Computed values

r²SCAN run on monoclinic Al3NPSb (010) surface in Cm, No. 8, 7.3 Å thin film finished: mean distance to the nearest neighbour = 2.068 Å, distance between the film's outermost nuclei = 6.854 Å, shortest distance between two atoms = 1.796 Å
PBE+D3(BJ) run on 3R-TaS2 in R3m, No. 160, sheet, 1-layer-thick film finished: mean distance to the nearest neighbour = 2.474 Å, height between the outermost atoms = 3.140 Å, lattice constant a = 3.311 Å
PBE+D3(BJ) run on monoclinic InSb3Se3Te3 in Pm, No. 6, sheet, 1-layer-thick film finished: mean distance to the nearest neighbour = 2.840 Å, height between the outermost atoms = 7.149 Å, lattice constant a = 4.121 Å, lattice constant b = 7.092 Å
r²SCAN run on α-SrSi2 (001) surface, 8.1 Å thin film finished: mean distance to the nearest neighbour = 2.596 Å, distance between the film's outermost nuclei = 6.893 Å, shortest distance between two atoms = 2.309 Å